Cu₂ZnTiS₄ (space group I-4), temperature: 300, doping: 20 by a constant relaxation time in r2SCAN with spin-orbit coupling => Seebeck coefficient at room temperature and an electron concentration of 10²⁰ cm⁻³ in the constant relaxation time approximation -126 uV/K, CRTA Seebeck coefficient α at a p-type carrier density of 10²⁰ cm⁻³ and 300 K 302 uV/K
LiScS2 (space group P-3m1) by r²SCAN => net magnetic moment μ 0.00 μB/atom
LiCrMoCl7 (space group C2) by r²SCAN (remark: the magnetic order is undecided) => net magnetic moment μ 0.00 μB/atom
LuScF$_{6}$ (space group #225) by r²SCAN => optical dielectric constant calculated with r2SCAN 2.02